First-principles data

An interstitial O atom next to an interstitial O atom (O_i–O_i) in beta-Si3N4 [P6_3/m, no. 176] (net spin moment: 1 μB for charge -1, 0 μB for charge -2) was studied in DD-r²SCAN (remark: such values missed their lab check), where its vertical emission energy if radiative (electron capture at charge -1) equals 2.22 eV, its vertical photoionization energy (electron release from charge -2) equals 5.48 eV, its vertical emission energy if radiative (hole capture at charge -2) equals 1.47 eV and its vertical photoionization energy (hole release from charge -1) equals 4.73 eV.

Within LAK on r²SCAN geometries, a Zn atom (neighbours O at 2.11, 2.14, 2.15, 2.23 and 2.26 Å; H at 1.80 Å; nearest metal Zn at 3.10 Å; 1.8 Å from the defect) at an O vacancy holding one H (charge -1; as H on metal; the missing O was bonded to 2 In, 1 Ga and 1 Zn; nearest metals Zn at 2.0 Å, Ga at 2.1 Å, In at 2.3 Å, In at 2.5 Å and In at 3.2 Å) in amorphous In-Ga-Zn oxide (In:Ga:Zn = 3:1:1) (remark: such values missed their lab check; a learned potential made the glass; it may ionize in a larger cell; metals trap two of the electrons, and in HSE06 such forms are almost never as stable as charge +1) is found to have a quadrupole coupling C_Q of ⁶⁷Zn of -8.0 MHz and a field-gradient asymmetry η of 0.67.

Within G0W0@ωB97X-D3(BJ)//ωB97X-D3(BJ), gaseous In(C5Me5)Me2 (name: dimethyl(pentamethylcyclopentadienyl)indium) (remark: not checked against measurements) is found to have a binding energy of occupied level 14 (counted from the highest, with levels of like energy grouped) of 16.5 eV, a binding energy of occupied level 15 (counted from the highest, with levels of like energy grouped) of 19.5 eV, a binding energy of occupied level 16 (counted from the highest, with levels of like energy grouped) of 21.3 eV, a binding energy of occupied level 17 (counted from the highest, with levels of like energy grouped) of 22.4 eV, a binding energy of occupied level 18 (counted from the highest, with levels of like energy grouped) of 22.7 eV and a binding energy of occupied level 19 (counted from the highest, with levels of like energy grouped) of 23.5 eV.

Within r²SCAN on r²SCAN+rVV10 geometries, a surface In atom (bonded to 5 O, and to N of the adsorbate; 1.0 Å below the adsorbate-free surface's top heavy atom; one of 2 alike) beside intact adsorbed SiMe2(NMe2)2 on clean bixbyite In2O3(111) surface (at a coverage of 0.56/nm²) is found to have a Bader charge of In (ground state) of 1.91 e and a Bader charge of In (with the core hole, counting its charge) of 2.32 e.

Be substituting for Al next to Zn substituting for Al (Be_Al–Zn_Al) in AlN (charge -1, spin 1/2, about Cs symmetry, nucleus: N with 1 Be at 1.81 Å, 2 Al at 1.90 Å and 1 Zn at 2.24 Å, with the most spin) was studied in HSE06, where its net p spin on the atom (in its PAW sphere) equals 0.427 electrons.

Within r2SCAN, Ti diffusion along the coincidence interface of Ir(111) with Si-terminated 3C-SiC(111) (4:3 heterointerface supercell, azimuthal angle 30°, misfit strain of 1.9% and 1.9% accommodated in SiC) (remark: this method missed its lab check; an idealized interface) is found to have a migration barrier of the pair of substitutional Ti and a vacancy on Ir sites (along [-101]) of 3.03 eV and a migration barrier of the pair of substitutional Ti and a vacancy on Ir sites (along [1-21]) of 3.03 eV.

The reaction O-H* + Ta(NMe2)5 → O-Ta(NMe2)4* + HNMe2 (first ligand exchange) on a-SiO2 slab with a surface OH concentration of 4.1 per nm² (1.45 nm² supercell) was studied in RPBE//r²SCAN+rVV10 (remark: not checked against measurements; one patch of a glass that a learned potential made), where its adsorption energy before reaction (negative if bound) equals 0.50 eV, its reaction energy (from the separated reactants to the separated products) equals -0.65 eV, its reaction energy (from the separated reactants to the separated products, at the best site found) equals -0.87 eV, its reaction energy (from the separated reactants to the adsorbed products, before desorption) equals 0.31 eV and its desorption energy of the gaseous product equals -0.95 eV.

The band of the antisymmetric C-H stretch of CH3 bonded to Si (2 modes per cell) at the reacting site before the step SiMe3* → SiMe2* + Me* (earlier: SiMe3(NMe2) dissociates at its bond to NMe2) on clean Ru(0001) (cell area 1.0 nm²) was studied in rev-vdW-DF2, where its mean length of the stretching bonds equals 1.102 Å.

Within r²SCAN+rVV10 + harmonic transition-state theory on rescaled r²SCAN geometries and vibrations, C hopping between interstitial positions in MoP [P-6m2, no. 187] (along the fastest diffusion direction, in the (001) plane) (remark: not checked against measurements; most of the impurity would be trapped at vacancies, so a measured diffusivity would be lower) is found to have a log10 of the diffusivity in m²/s (100 °C) of -21.7, a log10 of the diffusivity in m²/s (400 °C) of -14.9, a log10 of the diffusivity in m²/s (800 °C) of -11.8, an activation energy of diffusion (Arrhenius slope at 400 °C) of 1.11 eV and a log10 of the diffusion prefactor D0 in m²/s (400 °C) of -6.6.

The reaction Si-C + HCl → Si-Cl + H-C of one molecule with one Si-C bond in amorphous Si-O-C network in which 9% of the atoms are C and none are H (model stoichiometry Si42C10O64) (averaged over 3 representative bonds) was studied in PBE0-D3(BJ) on r²SCAN+rVV10 geometries (remark: the same calculation in r2SCAN+rVV10 missed its lab check on reaction energies; the glass is a bond-switching model), where its reaction energy (from the free gas and the empty glass, negative if favourable) equals 1.56 eV.

Within HSE06 ΔSCF on r²SCAN+rVV10 geometries, a Cl atom (in Cl3Zr; bonded to Zr, and to Hf of the surface) of the adsorbed product of the step O-H* + ZrCl4 → O-ZrCl3* + HCl on amorphous HfO2 bearing 6.7 OH groups per square nanometer (at a coverage of 0.84/nm²) (remark: its lab check passed, but had no case like this; one small patch, and a learned potential made the glass; the product may have lower forms) is found to have a core-level Cl 2p3/2 binding energy (from the vacuum level of the adsorbate-free surface, calibrated to one measured line) of 203.20 eV.

Within r2SCAN, Nb on Ru's site in amorphous Ru37Ta37N26 (mean over sites) (remark: not checked against measurements; a learned potential made the glass; only 1 site gave a value; sites were chosen for an easy hop of the host's atom) is found to have a binding energy to a neighbouring Ru vacancy (positive if they attract) of 0.00 eV.

Within ωB97M-V/SMD//B3LYP-D4, the aqueous oxidation of the Si-Ge bond in SiH2(OH)-GeH3, a cluster model of SiGe, by peracetic acid with HF (3 more explicit waters, c(etchant) = 1 mol/L, etchant preassembled, oxidation in multiple steps) (remark: this method missed its lab check) is found to have an electronic energy of the product complex relative to the separated reactants of -509.5 kJ/mol.

Within DD-PBE0 on HSE06 geometries, a substitutional Be impurity next to the vacancy (Be_C–V_C) in C [Fd-3m, no. 227] (charge -3, spin 1/2, about Cs symmetry, nucleus: Be with 3 C at 1.78 to 1.82 Å, part of the defect, 2.2 Å from the atom with the most spin) is found to have an isotropic ⁹Be hyperfine coupling a of 6.47 MHz, an axial ⁹Be hyperfine coupling b (A∥ = a + 2b) of 0.56 MHz, a quadrupole coupling eQVzz/h of ⁹Be of 0.39 MHz and a net spin on the atom (in its Voronoi cell) of -0.002 electrons.

Within HSE06-D3(BJ)//r²SCAN+rVV10, the reaction HfH3* + F* + H2(g) → HfH4* + HF(g) at a top Hf atom (originally bonded to 6 F) on (-111) HfF4 surface (1.78 nm² surface cell) (remark: not checked against measurements) is found to have a reaction energy of the ligand's uptake of 1.95 eV.

The band of the C-H stretch of CH2 bonded to C and three Mo (the lower in wavenumber of 2 such; one mode per cell) at the reacting site after the step Et* → CH2=CH2* + H* (earlier: Et is adsorbed alone) on clean Mo(110) (cell area 1.1 nm²) was studied in rev-vdW-DF2 (remark: not checked against measurements; the product may have lower forms), where its infrared intensity (per cell, field normal to the surface) equals 0.4 km/mol.

Within r²SCAN ΔSCF, O substituting for P next to Si substituting for In (O_P–Si_In) in InP (charge 0, atom: Si with 1 O at 1.62 Å and 3 P at 2.28 to 2.37 Å, part of the defect) (remark: such values missed their lab check; one k-point can split like atoms by about 0.3 eV; the frozen core may make Si's shifts 10 to 20% too large) is found to have a core-level Si 2p binding-energy shift (relative to Si on In's site at charge +1) of -0.24 eV, an initial-state part of the Si 2p shift (relative to Si on In's site at charge +1) of -0.53 eV and a final-state (screening) part of the Si 2p shift (relative to Si on In's site at charge +1) of 0.29 eV.

Within r2SCAN, Sc substituting for Si next to an interstitial O atom (Sc_Si–O_i) in 4H-SiC (4H polytype, charge +1, C1 but nearly Cs symmetry, local vibrational mode: the highest of 2, mainly a stretch of C-O) (remark: the ground state's spin is unsure) is found to have a share of the mode's kinetic energy (on a C 1.37 Å from the defect's O) of 0.54, a share of the mode's kinetic energy (on the defect's O) of 0.43 and an angle of the motion from the c axis (for the defect's O) of 81 degrees.

Within r²SCAN+rVV10, Au(100) slab, initially bare, with S surface coverage of 0.7 atoms per square nanometre (1.34 nm² surface cell) is found to have a mean Bader charge before the modification (surface Au bonded to 1 S of the added atoms) of -0.05 e, a mean Bader charge after the modification (surface Au bonded to 1 S of the added atoms) of 0.06 e, a mean length of the intact back bonds to Au before the modification (surface Au bonded to 1 S of the added atoms) of 2.891 Å and a mean length of the intact back bonds to Au after the modification (surface Au bonded to 1 S of the added atoms) of 2.939 Å.

Within HSE06 on r²SCAN+rVV10 geometries, a freestanding ZrO2 membrane with (101) faces and 8 cation layers, derived from the polar oIII polymorph (Pca2_1) (P ∥ c, 1 O²⁻ per 37 Å² moved from the −P face to the +P face) (remark: not checked against measurements; the bare film is only metastable) is found to have a change in ionisation energy from the bare film (from the bulk band edge, mean of both faces) of -0.72 eV.

An interstitial Co atom (Co_i) in ordered Mg0.5Zn0.5Se [P-4m2, no. 115] (alloy with ordered site occupancies) was studied in DD-RSH-CAM (remark: a lower state may be missing; a further charge may be stable; this method missed its lab check), where its highest stable charge equals 2 e and its lowest stable charge equals 0.00 e.

Within LAK on r²SCAN geometries, an O atom (bonded to 2 In and 1 Ga at 1.86 to 2.11 Å) in amorphous InGaZnO_x (In/Ga/Zn molar ratio 2/3/1) (pristine structure from quench run 6) (remark: such values missed their lab check; a learned potential made the glass) is found to have a quadrupole coupling C_Q of ¹⁷O of 4.38 MHz.

The etch step (*GeCl)(*Si)2SiCl + Cl(g) → (*Si)2SiCl2 + *GeCl• (Cl• breaking the Si-Ge dimer bond, from the Si side) on Si0.5Ge0.5(100)-(2×1), with one Cl on each dimer atom (at a site where one Si atom starts bonded to Cl at 2.05, Si at 2.35, Si at 2.36, Ge at 2.47 Å, 1.22 nm² cell) was studied in HSE06-D3(BJ)//r²SCAN+rVV10 (remark: not checked against measurements; one random arrangement of the alloy; without the halogen atom's spin-orbit coupling), where its adsorption energy before reaction (negative if bound) equals -0.20 eV and its reaction energy (from the separated reactants to the product) equals -1.87 eV.

HCN* dissociation to CH* + N* on the (110) face of Al-terminated D0₂₃ (ZrAl3-type) ZrAl3 was studied in rev-vdW-DF2 (remark: not checked against measurements), where its reaction energy (each species adsorbed separately) equals -0.84 eV.

Within PW6B95-D3(BJ)//ωB97X-D3(BJ), Ni(dmap)2 + CH3 → Ni(CH3N(CH3)CH2C(CH3)O)(dmap) + CH4 in the gas phase (dmap: 1-dimethylamino-2-propoxide) (remark: the same calculation in ωB97M-V missed its lab check on transition metals' reaction enthalpies) is found to have a reaction enthalpy at 298 K of -110.5 kJ/mol.

Within ωB97M-V//ωB97X-D3(BJ), gaseous Co(CH3N(CH3)NH)(acac) (acac: acetylacetonate) (remark: a ground state's spin is unsure) is found to have a ground-state spin multiplicity of 4.

Within r²SCAN+rVV10, the reaction Si-O + H2 → Si-H + H-O of one molecule with one Si-O bond in a-Hf2Si2O5N2 (lowest of all such bonds tested) (remark: barely checked against measurements; a learned potential made the glass; probably about 0.2 eV too low, to judge by coupled cluster on molecules; the search is unsure in glasses with a metal; the attacked bond doesn't fully break; a higher saddle may lie on the way) is found to have a transition-state energy (relative to the free gas and the empty glass) of 1.26 eV.

the reaction CH3CH2CH3* → CH3CHCH3* + H* on Al/Cu-terminated θ-CuAl2(101) was studied in RPBE//rev-vdW-DF2 (remark: the reactant is unbound in this method, so this means little), where its activation barrier from the adsorbed reactant equals 1.76 eV.

gaseous BMe2(OH) (name: hydroxydimethylborane) was studied in binary-encounter-Bethe (BEB) theory on G0W0 levels//ωB97X-D3(BJ) (remark: not checked against measurements), where its total electron-impact ionization cross section at 100 eV equals 9.89 Å², its total electron-impact ionization cross section at 200 eV equals 7.95 Å², its total electron-impact ionization cross section at 500 eV equals 4.70 Å² and its total electron-impact ionization cross section at 1000 eV equals 2.86 Å².

Within ωB97X-D3(BJ), the reactant complex of the gas-phase protolysis Ti(CH3O)2F2 + CH3OH → Ti(CH3O)3F + HF (singlet) is found to have a H-F distance (bond that the reaction forms) of 2.45 Å and a H-F Mayer bond order (bond that the reaction forms) of 0.00.

Within LAK with a full core hole on r²SCAN geometries, an O atom (neighbours Ga at 1.87 Å (which has 4 O), In at 2.00 Å (4 O), In at 2.25 Å (5 O); 2.16 Å from the defect) at an O vacancy (charge +2; the missing O was bonded to 3 In and 1 Ga; nearest metals In at 2.3 Å, Ga at 2.4 Å, In at 2.6 Å, In at 2.8 Å and In at 3.8 Å) in amorphous In-Ga oxide (In:Ga = 1:1) (remark: such values missed their lab check; a learned potential made the glass) is found to have a shift of the onset of the O K-edge absorption (relative to the same atom without the defect) of -0.97 eV and a shift of the centroid of the O K-edge absorption (relative to the same atom without the defect) of -0.37 eV.

An O atom (bonded to 2 In and 2 Zn; 3.13 Å from the defect) at interstitial H (charge -1; as a hydroxyl; nearest metals In at 2.5 Å, In at 2.7 Å, In at 2.8 Å, In at 2.8 Å and In at 3.1 Å) in amorphous In-Zn oxide (In:Zn = 1:1) was studied in r2SCAN (remark: such values missed their lab check; a learned potential made the glass; it may ionize in a larger cell; metals trap two of the electrons, and in HSE06 such forms are almost never as stable as charge +1), where its quadrupole coupling C_Q of ¹⁷O equals 2.10 MHz and its field-gradient asymmetry η equals 0.35.